Calculated properties

PBEsol run on hexagonal Ni5Si (P-62m), (10-10) slab, 14.7 Å thin film finished: D(E) averaged from about 0.2 eV below to about 0.2 eV above E_F = 1.550 states/eV per atom
r2SCAN run on Pt4BaSi4, slab cut parallel to the (100) plane, thickness ≈ 13 Å, indices referred to the ordered cell, Pd substituted for the outermost Pt finished: D(E) averaged from about 0.2 eV below to about 0.2 eV above E_F = 0.295 states/eV per atom
r2SCAN run on monoclinic GaAu2Mg3Ca2 (Cm), (010) slab, 6.5 Å thin film finished: D(E) averaged from about 0.2 eV below to about 0.2 eV above E_F = 0.480 states/eV per atom
PBEsol run on monoclinic Au2Pd6Zr (C2/m), (100) slab, 8.4 Å thin film finished: D(E) averaged from about 0.2 eV below to about 0.2 eV above E_F = 0.656 states/eV per atom